Within PET-OMat-S (machine-learned potential), tetragonal Nb2WTa2 (space group I4mm, no. 107) is found to have a lowest optical phonon at the zone centre (negative if imaginary) of 63.55 cm⁻¹.

Within PBEsol, monoclinic Ga2Na2Se3Te (space group C2, no. 5) is found to have a static permittivity of 10.

MnP-type NiSi was studied in WC (remark: doubtful), where its density of states within about 0.2 eV of the Fermi level equals 0.247 states/eV per atom.

Within PBE0@PBE, β-NaS (space group P63/mmc) (+3% biaxial strain in the (0001) plane) is found to have a calculated band gap of 3.2 eV.